Relaxed structures from a DFT study of these cases:
- Zr in place of one W atom 1.2 Å below the Si-terminated tetragonal WSi2(112) surface
- Zr in place of one W atom 3.1 Å below the Si-terminated tetragonal WSi2(112) surface
- Zr in place of one W atom 5.1 Å below the Si-terminated tetragonal WSi2(112) surface

They can include metastable forms, forms that only their symmetry keeps from distorting, and reference structures, such as a clean host or a free molecule. Many lattices were held, and may come from another functional. Learned potentials proposed many of the starting structures, and made any amorphous part.

A slab (48 Si, 19 W and 1 Zr atoms), relaxed in rev-vdW-DF2 with the first 20 atoms held:
68
Lattice="9.1245 0 0 -4.5622 9.0855 0 0 0 24" pbc="T T F"
Si 2.281 3.577 5.5
Si 6.843 3.577 5.5
Si -2.281 8.12 5.5
Si 2.281 8.12 5.5
Si 0 2.423 6.17
Si 4.562 2.423 6.17
Si 0 6.966 6.17
Si 4.562 6.966 6.17
W 2.281 1.302 6.821
W 6.843 1.302 6.821
W -2.281 5.844 6.821
W 2.281 5.844 6.821
Si 0 0.18 7.473
Si 4.562 0.18 7.473
Si 0 4.723 7.473
Si 4.562 4.723 7.473
Si 2.281 3.569 8.143
Si 6.843 3.569 8.143
Si -2.281 8.111 8.143
Si 2.281 8.111 8.143
W -0.003 2.441 8.811
W 4.564 2.441 8.811
W 0 6.98 8.813
W 4.56 6.98 8.813
Si 2.28 1.304 9.416
Si 6.842 1.297 9.418
Si -2.282 5.842 9.412
Si 2.281 5.845 9.432
Si 0.001 0.156 10.104
Si 4.563 0.155 10.104
Si 0.005 4.703 10.119
Si 4.56 4.703 10.12
W -2.283 8.11 10.744
W 2.282 3.572 10.759
W 6.843 3.572 10.766
W 2.281 8.111 10.77
Si 4.554 2.449 11.462
Si 0.007 2.451 11.46
Si 0.009 6.987 11.467
Si 4.552 6.987 11.467
Si 2.281 1.307 12.088
Si 6.844 1.281 12.077
Si -2.279 5.841 12.079
Si 2.282 5.829 12.153
W -0.004 0.167 12.715
W 4.566 0.166 12.717
W 0.006 4.704 12.749
W 4.558 4.702 12.754
Si 6.842 3.552 13.331
Si -2.276 8.088 13.316
Si 2.283 3.568 13.393
Si 2.276 8.086 13.424
Si 0.006 2.453 14.236
Si 4.552 2.457 14.249
Si -0.022 7.005 14.241
Si 4.582 7 14.227
W 2.279 1.243 14.632
W 6.848 1.273 14.623
W -2.276 5.82 14.611
Zr 2.288 5.805 14.999
Si -0.024 0.171 15.315
Si 4.541 0.186 15.317
Si -0.103 4.682 15.403
Si 4.668 4.687 15.42
Si 6.829 3.481 15.805
Si -2.379 8.014 15.8
Si 2.218 3.314 15.946
Si 2.181 8.272 16.045

A slab (48 Si, 19 W and 1 Zr atoms), relaxed in rev-vdW-DF2 with the first 20 atoms held:
68
Lattice="9.1245 0 0 -4.5622 9.0855 0 0 0 24" pbc="T T F"
Si 2.281 3.577 5.5
Si 6.843 3.577 5.5
Si -2.281 8.12 5.5
Si 2.281 8.12 5.5
Si 0 2.423 6.17
Si 4.562 2.423 6.17
Si 0 6.966 6.17
Si 4.562 6.966 6.17
W 2.281 1.302 6.821
W 6.843 1.302 6.821
W -2.281 5.844 6.821
W 2.281 5.844 6.821
Si 0 0.18 7.473
Si 4.562 0.18 7.473
Si 0 4.723 7.473
Si 4.562 4.723 7.473
Si 2.281 3.569 8.143
Si 6.843 3.569 8.143
Si -2.281 8.111 8.143
Si 2.281 8.111 8.143
W -0.001 2.436 8.807
W 4.564 2.444 8.838
W -0.003 6.984 8.816
W 4.561 6.976 8.819
Si 2.276 1.301 9.42
Si 6.846 1.299 9.415
Si -2.281 5.843 9.417
Si 2.279 5.841 9.418
Si 0.004 0.155 10.105
Si 4.561 0.152 10.115
Si 0 4.691 10.118
Si 4.56 4.702 10.122
W 2.264 3.572 10.784
W 6.86 3.57 10.784
W -2.29 8.114 10.762
W 2.29 8.112 10.764
Si -0.002 2.407 11.43
Si 4.552 2.442 11.482
Si -0.002 6.998 11.454
Si 4.559 6.977 11.46
Si 2.29 1.278 12.104
Si 6.848 1.272 12.1
Si 2.298 5.847 12.107
Si -2.322 5.854 12.107
W 0.009 0.137 12.722
W 4.563 0.164 12.731
W 4.552 4.698 12.75
Zr -0.022 4.702 12.933
Si 6.671 3.514 13.331
Si 2.356 3.524 13.38
Si -2.275 8.089 13.376
Si 2.293 8.086 13.374
Si 0.103 2.302 14.163
Si 4.586 2.449 14.329
Si 4.567 7.011 14.264
Si 0.005 7.086 14.312
W 2.322 1.224 14.691
W 6.847 1.226 14.651
W -2.3 5.844 14.683
W 2.307 5.806 14.682
Si 0.017 0.144 15.364
Si 4.598 0.174 15.375
Si 4.627 4.762 15.411
Si -1.565 3.482 15.606
Si 0.104 5.065 15.784
Si 2.502 3.46 15.865
Si -2.243 8.034 15.93
Si 2.314 8.042 15.918

A slab (48 Si, 19 W and 1 Zr atoms), relaxed in rev-vdW-DF2 with the first 20 atoms held:
68
Lattice="9.1245 0 0 -4.5622 9.0855 0 0 0 24" pbc="T T F"
Si 2.281 3.577 5.5
Si 6.843 3.577 5.5
Si -2.281 8.12 5.5
Si 2.281 8.12 5.5
Si 0 2.423 6.17
Si 4.562 2.423 6.17
Si 0 6.966 6.17
Si 4.562 6.966 6.17
W 2.281 1.302 6.821
W 6.843 1.302 6.821
W -2.281 5.844 6.821
W 2.281 5.844 6.821
Si 0 0.18 7.473
Si 4.562 0.18 7.473
Si 0 4.723 7.473
Si 4.562 4.723 7.473
Si 2.281 3.569 8.143
Si 6.843 3.569 8.143
Si -2.281 8.111 8.143
Si 2.281 8.111 8.143
W 0.006 2.444 8.816
W 4.555 2.445 8.814
W -0.003 6.972 8.829
W 4.565 6.973 8.829
Si 2.282 1.301 9.424
Si 6.842 1.325 9.414
Si -2.282 5.839 9.442
Si 2.282 5.798 9.392
Si 0.049 0.168 10.119
Si 4.519 0.169 10.12
Si 0.004 4.692 10.135
Si 4.563 4.691 10.134
W 2.282 3.553 10.777
W 6.843 3.57 10.786
W -2.28 8.102 10.778
Zr 2.282 8.102 10.802
Si 0 2.435 11.48
Si 4.564 2.436 11.48
Si -0.042 6.957 11.502
Si 4.608 6.957 11.501
Si 2.283 1.28 12.111
Si -2.279 5.819 12.128
Si 6.846 1.325 12.18
Si 2.285 5.797 12.172
W 0.001 0.151 12.759
W 4.566 0.151 12.759
W -0.005 4.678 12.773
W 4.573 4.676 12.774
Si 2.284 3.529 13.379
Si 6.847 3.544 13.398
Si -2.278 8.071 13.376
Si 2.287 8.088 13.463
Si -0.005 2.45 14.296
Si 4.562 2.451 14.29
Si -0.012 6.979 14.309
Si 4.566 6.981 14.316
W 2.286 1.238 14.674
W 6.848 1.262 14.722
W -2.276 5.792 14.692
W 2.287 5.764 14.725
Si -0.017 0.164 15.395
Si 4.539 0.167 15.391
Si -0.019 4.695 15.403
Si 4.548 4.696 15.404
Si 2.171 3.442 15.911
Si 6.726 3.475 15.933
Si -2.419 8.002 15.918
Si 2.128 7.997 15.929
